tetragonal BiMnO6Sb (P42nm)
functional: r²SCAN+U
ρλ figure of merit along the worst transport axis: 164 ×10⁻¹⁶ Ω m²

hexagonal Ga3Tb (P63/mmc)
functional: r2SCAN
ρλ figure of merit along the worst transport axis: 31.3 ×10⁻¹⁶ Ω m²

orthorhombic BaBi2Cu (Cmcm)
functional: r²SCAN+rVV10
ρλ figure of merit along the worst transport axis: 114 ×10⁻¹⁶ Ω m²

monoclinic Au9Sn (C2/m)
functional: r2SCAN
ρλ figure of merit along the worst transport axis: 13.5 ×10⁻¹⁶ Ω m²

Mg6Au5Sn (Immm)
functional: r2SCAN
ρλ figure of merit along the worst transport axis: 13.9 ×10⁻¹⁶ Ω m²

tetragonal CCoRh2Sc (P4/mmm)
functional: r2SCAN
ρλ figure of merit along the worst transport axis: 40.5 ×10⁻¹⁶ Ω m²

orthorhombic Ru3Sc2Ta (Cmmm)
functional: r2SCAN
ρλ figure of merit along the worst transport axis: 18.4 ×10⁻¹⁶ Ω m²

Mg5Au3Zn (P63/mcm)
functional: r2SCAN
ρλ figure of merit along the worst transport axis: 13.7 ×10⁻¹⁶ Ω m²

monoclinic La6ORh2 (P21/c)
functional: r2SCAN
ρλ figure of merit along the worst transport axis: 44.5 ×10⁻¹⁶ Ω m²
transport spin polarization P_t: 6 %

Pd8Al2Se (P4/mmm)
functional: r2SCAN
ρλ figure of merit along the worst transport axis: 34.1 ×10⁻¹⁶ Ω m²

NbPt3Zn2 (P4/mmm)
functional: r2SCAN
ρλ figure of merit along the worst transport axis: 12.1 ×10⁻¹⁶ Ω m²

hexagonal Fe3GeTi2 (P63/mmc)
functional: r2SCAN
ρλ figure of merit along the worst transport axis: 30.3 ×10⁻¹⁶ Ω m²
transport spin polarization P_t: 34 %